Calculated properties

At the PET-MAD-S 1.6 (machine-learned potential) level, a neutral N vacancy (V$_{N}$) (site 2 of 2) in scandium nitride (Sc$_{2}$N) (space group R$\bar{3}$m, no. 166) (supercell size: 24 atoms, chemical potential limit: N-rich) shows a ΔE$_{f}$ of 4.73 eV.
At the r²SCAN+SOC level, a Pt dopant on an Ir site (Pt$_{Ir}$) (14-fold site) in Ru-Ir-Ni-Al compound RuIr$_{2}$NiAl$_{4}$ (space group P4mm, no. 99) (1/8 substitution) shows an electronic density of states near the Fermi level (within about 0.4 eV) of 0.265 states/eV per atom.
At the r2SCAN level, a Ni dopant on a Co site (Ni$_{Co}$) (14-fold site) in Ru-Rh-Co-Al compound Ru$_{2}$RhCo$_{2}$Al$_{5}$ (space group P1, no. 1) (1/6 substitution) shows a substitutional energy of -0.49 eV.
At the HISS+SOC level, the (001) surface of LaScO3 (space group P21/m) (12.8 Å film) shows a VBM depth below vacuum of 6.75 eV.
According to HSE06, a (11$\bar{2}$0) slab of Pt-Au compound PtAu$_{3}$ (~7 Å thick ({110} of the parent cubic lattice), outermost Au replaced by Ni) (remark: doubtful) has a work function Φ of 4.39 eV.
According to r²SCAN+rVV10, a neutral Sc vacancy (V$_{Sc}$) in scandium zinc bismuth oxide (ScZn$_{2}$BiO$_{6}$) (space group R3, no. 146) (pure-element reservoirs, 40-atom supercell) has a ΔE$_{f}$ of 14.38 eV.
At the PBEsol level, the (11$\bar{2}$0) surface of Sc-Zn-In compound ScZnIn (space group P6$_{3}$mc, no. 186) (8.9 Å thick film) shows an electronic density of states near the Fermi level (within about 0.2 eV) of 0.790 states/eV per atom.
At the r2SCAN level, the (010) surface of MnAl2 (space group Fddd) (9.8 Å film) (remark: doubtful) shows a work function Φ of 4.65 eV.
At the BEEF-vdW level, the (0001) surface of Ta-Mo compound TaMo$_{6}$ (space group R$\bar{3}$m, no. 166) (12.7 Å thick film) shows a work function Φ of 4.23 eV.
At the LDA level, the Cd$_{2}$Hg$_{2}$SSe$_{3}$ (11$\bar{2}$0) surface (space group P3m1, no. 156) (10.7 Å thick film) shows a VBM depth below vacuum of 5.81 eV.
At the r2SCAN level, a (110) slab of magnesium chromium oxide (Mg$_{2}$Cr$_{2}$O$_{7}$) (ca. 15 Å thick, in the ordered crystal's own setting, outermost O sites occupied by S) shows a magnetization M of 0.18 μB/atom.
At the rev-vdW-DF2 level, the (11-20) surface of CsRbPtC2 (space group P3m1) (8.2 Å film) shows an EA of 2.18 eV.